At the r2SCAN+rVV10 level, PtTe₅ (P2/m, No. 10) shows a bulk modulus K of 41 GPa.

According to RPBE, the (111) face of Al₂TiZn (P4/mmm, No. 123) (remark: on (111), C next to Ti, O to Al, Ti and Zn) has a dissociative chemisorption energy of CO₂ with fragments on neighbouring sites at the RPBE level of -1.30 eV.

At the r²SCAN level, interstitial B (Bᵢ) in Lu₂O₁₂W₃ (Pbcn, No. 60) shows a binding energy (BE) of one additional B atom of -2.37 eV, a ΔV_rel(B_i) of 16.3 Å3 and a net spin moment change of the simulation cell after inserting one boron atom of 1 μ_B.

According to r²SCAN, the (111) surface of D03 Ta3W (Fm-3m) has a surface energy σ of 3.16 J/m².

According to r²SCAN, interstitial H (Hᵢ) in C₇Y₄ (P2₁/c, No. 14) (remark: may include the filling of a band) has a binding energy (BE) of one additional H atom of 0.10 eV.

At the HSE level, Pb4Bi2Te7 (R-3m) shows a calculated VBM–CBM gap of 0.98 eV.

At the r²SCAN level, Ti2Nb5Mo4 (C2/m) shows a ΔEf of -0.07 eV/atom.

According to r²SCAN, NbW (Cmmm) has a calculated VBM–CBM gap of 0.00 eV.

At the r²SCAN level, CsErMgTe₃ (Cmcm, No. 63) shows a volume of 37.9 Å³/atom.

According to DD-r2SCANH with spin-orbit coupling, Cl₃Cs₂Li (Cmcm, No. 63) has a calculated VBM–CBM gap of 8.55 eV.

According to r²SCAN, Bi₂CdO₆Ti (R3, No. 146) has a self-trapped electron level depth of 1.28 eV, a stabilization energy due to electron self-trapping of 0.49 eV and an EST (electron localised on a metal or metalloid) of 0.49 eV.

At the r2SCAN+rVV10 level, the (301̄) face of Hf₂OZr (Cc, No. 9) shows a surface energy σ of 2.32 J/m².